Calculated properties

Co on Zr's site at the coherent twin boundary through the cations on (111) in ZrN in Fm-3m was studied in r2SCAN, where its Bader charge of Co (on the site nearest the fault plane) equals 0.46 e, its distance from Co to its nearest atom (on the site nearest the fault plane) equals 2.03 Å, its Bader charge of Co (far from the fault) equals 0.82 e, its distance from Co to its nearest atom (far from the fault) equals 2.301 Å and its relaxation volume (far from the fault) equals -3.4 Å³. An O atom (neighbours Ga at 1.81 Å (which has 4 O), Zn at 1.88 Å (4 O), In at 2.15 Å (5 O); 3.6 Å from the defect) at an O vacancy (charge 0; the missing O was bonded to 2 In and 1 Ga; nearest metals In at 1.7 Å, Ga at 1.8 Å, In at 2.6 Å, Zn at 3.7 Å and Ga at 3.8 Å) in amorphous oxide with a metal composition of In:Ga:Zn = 10:1:1 was studied in HSE06 ΔSCF on r²SCAN geometries (remark: not checked against measurements; a learned potential made the glass), where its core-level O 1s binding-energy shift (relative to its element's mean in the defect-free film) equals 0.30 eV.